Simulation summary

Task: estimate the LDA result for the (010) face of orthorhombic RuAl2N3 (space group #59) (film thickness 6.2 Å).
Answer: density of states within about 0.2 eV of the Fermi level 0.558 states/eV per atom